| Crystal | Method | Ideal work of separation [J/m2] | d_min (film–substrate) [Å] | Interface dipole barrier [eV] |
|---|---|---|---|---|
| Pnma LaGaO3(110) grown on P63mc BeO(0001)A | r2SCAN+rVV10 | 2.45 | 1.50 | 0.664 |
| F-43m CdS(110) grown on P213 ZrOS(110) | r2SCAN+rVV10 | 1.26 | 2.40 | 0.159 |